Simulation summary

[r²SCAN] bcc W symmetric tilt Σ9 (114)/[1-10] GB with Zn solute, substituting for W 2.0 Å from the boundary plane, one solute atom per 0.85 nm² (remark: this method missed its lab check): solute segregation energy, referenced to a substitutional site in bulk W (negative values favour segregation) = -0.41 eV